Computed values

r²SCAN run on amorphous InGaZnO4 (cooled at 3 K/ps), Ga atom (bonded to 4 O at 1.82 to 1.89 Å), defect-free, quenched sample 8 (remark: such values missed their lab check; a learned potential made the glass) finished: ⁷¹Ga C_Q = 18.0 MHz, electric-field-gradient (EFG) asymmetry η = 0.21
LAK on r2SCAN geometries run on amorphous Ga2O3, Ga atom (neighbours O at 1.86, 1.92, 1.93 and 2.07 Å; H at 1.62 Å; nearest metal Ga at 2.95 Å; 1.62 Å from the defect) at an O vacancy holding one H (charge +1; as H on metal; the missing O was bonded to 3 Ga; nearest metals Ga at 1.7 Å, Ga at 2.0 Å, Ga at 2.0 Å, Ga at 2.9 Å and Ga at 3.1 Å) (remark: such values missed their lab check; a learned potential made the glass) finished: ⁷¹Ga C_Q = -13.5 MHz, electric-field-gradient (EFG) asymmetry η = 0.43
LAK on r2SCAN geometries run on amorphous InGaZnO_x (In/Ga/Zn molar ratio 1/3/2), Ga atom (bonded to 4 O at 1.81 to 1.91 Å) (the higher in coupling of 2 such), pristine structure from quench run 5 (remark: such values missed their lab check; a learned potential made the glass; the sign means little, as η is near 1) finished: ⁷¹Ga C_Q = 12.9 MHz
HSE06 on r2SCAN geometries run on amorphous ternary oxide containing indium and gallium in a mole ratio of 3 to 1, Ga atom (bonded to 4 O; 3.33 Å from the defect) at an O vacancy (charge 0; the missing O was bonded to 2 In and 2 Ga; nearest metals Ga at 1.8 Å, In at 1.9 Å, Ga at 2.2 Å, In at 2.7 Å and Ga at 3.3 Å) (remark: such values missed their lab check; a learned potential made the glass; it may ionize in a larger cell) finished: ⁷¹Ga C_Q = -10.8 MHz